Calculated properties

GGA-PBEsol run on ZnAl in P4/nmm, neutral interstitial oxygen, in the aluminum-rich limit, using a cell of 32 atoms (remark: doubtful) finished: energy of formation = -3.56 eV
optB88-vdW run on ordered PtS0.2Se1.8 in P3m1, neutral selenium vacancy (site 7 of 9), 45-atom simulation cell, with respect to the elemental phases (remark: doubtful: it includes the strain energy of another functional's geometry) finished: energy of formation = 1.67 eV
HSE06 run on BaCa2Au2 in Cmc2_1, neutral calcium vacancy (4-fold site), 30-atom simulation cell, with respect to the elemental phases (remark: doubtful: it includes the strain energy of another functional's geometry) finished: energy of formation = 1.09 eV
r²SCAN-L run on Sc5Pd4Au in P4/mmm, neutral Pd vacancy (site 1 of 2), 40-atom cell, from the pure elements (remark: doubtful: it includes the strain energy of another functional's geometry) finished: energy of formation = 2.08 eV
r²SCAN+rVV10 run on PbCdSn2Se4 in Pm, neutral tin vacancy (site 2 of 2), 32-atom simulation cell, with respect to the elemental phases finished: energy of formation = 0.58 eV
HSE06 run on Ca3Cu4 in R-3, neutral interstitial carbon, in the copper-rich limit, using a cell of 28 atoms (remark: doubtful: it includes the strain energy of another functional's geometry) finished: energy of formation = 1.83 eV
r²SCAN run on Ta2CrRu in Fm-3m, neutral ruthenium-on-tantalum antisite defect, 32-atom simulation cell, with respect to the elemental phases finished: energy of formation = 1.79 eV
GGA-PBEsol run on Ba2SrCa in F-43m, neutral Ba-on-Sr antisite, 32-atom cell, from the pure elements finished: energy of formation = 0.04 eV
GGA-PBEsol run on MnFe4Co2Ni in I4/mmm, neutral Mn-on-Ni antisite, 32-atom cell, from the pure elements finished: energy of formation = 0.14 eV
mBEEF run on hexagonal promethium oxide, neutral promethium interstitial, in the oxygen-rich limit, using a cell of 30 atoms (remark: doubtful: it includes the strain energy of another functional's geometry) finished: energy of formation = 14.99 eV
HSE06 run on La8P3Se5 in R-3m, neutral phosphorus-on-selenium antisite defect (site 3 of 3), 32-atom simulation cell, with respect to the elemental phases (remark: doubtful: it includes the strain energy of another functional's geometry) finished: energy of formation = 0.87 eV
GGA-PBEsol run on VTaC2 in P3, neutral carbon interstitial, 36-atom simulation cell, with respect to the elemental phases finished: energy of formation = -0.43 eV
r²SCAN run on InGa2N2As in P3m1, neutral N-on-As antisite (site 1 of 2), 48-atom cell, from the pure elements finished: energy of formation = -0.62 eV
OFR2 run on La3NPBi in P2_1/m, neutral lanthanum vacancy (5-fold site), 24-atom simulation cell, with respect to the elemental phases (remark: doubtful: it includes the strain energy of another functional's geometry) finished: energy of formation = 5.17 eV
r²SCAN run on TaNb4Se2S2 in C2/m, neutral selenium vacancy, 27-atom simulation cell, with respect to the elemental phases finished: energy of formation = 3.35 eV
HSE06 run on Ba2Sc2O5 in Ima2, neutral interstitial copper, 36-atom simulation cell, with respect to the elemental phases (remark: doubtful: it includes the strain energy of another functional's geometry) finished: energy of formation = 2.95 eV
LDA run on HgZn2SSe2 in P3m1, neutral S-on-Se antisite (next to 3 Hg and 1 Zn), 24-atom cell, from the pure elements finished: energy of formation = -0.40 eV
r²SCAN run on Pd7Ag6 in R-3m, neutral silver vacancy (16-fold site), in the palladium-rich limit, using a cell of 52 atoms finished: energy of formation = 1.55 eV
HSE06 run on Ca2MnSnSe4 in P2/m, neutral manganese vacancy, 32-atom simulation cell, with respect to the elemental phases (remark: doubtful: it includes the strain energy of another functional's geometry) finished: energy of formation = 2.73 eV
LDA run on Ta2WAl in P4/mmm, neutral Ta-on-W antisite, 32-atom cell, from the pure elements (remark: doubtful: it includes the strain energy of another functional's geometry) finished: energy of formation = -0.15 eV
SevenNet-l3i5 (machine-learned potential) run on NbPdGe in P-62m, neutral Nb-on-Ge antisite (next to 3 Nb and 6 Pd), 27-atom cell, from the pure elements finished: energy of formation = 1.60 eV
r²SCAN+D3(BJ) run on Ag2RhCl6 in R-3, neutral rhodium vacancy, 36-atom simulation cell, with respect to the elemental phases finished: energy of formation = 3.00 eV
r²SCAN+rVV10+SOC run on Cd4SSe3 in Amm2, neutral Se-on-S antisite, 32-atom cell, from the pure elements (remark: doubtful: it includes the strain energy of another functional's geometry) finished: energy of formation = 0.16 eV
TM run on HfZr4Ag in P4/mmm, neutral zirconium vacancy (next to 4 Ag and 8 Zr), 24-atom simulation cell, with respect to the elemental phases (remark: doubtful: it includes the strain energy of another functional's geometry) finished: energy of formation = 2.67 eV